We ran r²SCAN on Cd_i (q = 0) in Sr2CdO3 (space group Imm2) (30-atom cell, from the pure elements) and found that its energy of formation is 3.35 eV.
When Ga_Sc (q = 0) in ordered Sc0.5Ga0.5N (space group R-3m) (28-atom cell, from the pure elements) is calculated with MACE-MPA-0 (machine-learned potential), the energy of formation is 3.89 eV.
We ran r²SCAN on In_Ga in a sheet of GaBNP (1 in 8) and found that its length of lattice vector a is 3.257 Å, its cell length b is 5.677 Å, its vertical distance between the top and bottom atoms is 3.369 Å, its average distance from the dopant site to its 2 nearest neighbors is 2.067 Å and its ΔA_atom/A_atom is 1.372 %.
When the V11Cr (010) surface (space group Cmmm) (6.3 Å film) is calculated with r²SCAN+rVV10, the computed VBM–CBM gap is 0.00 eV.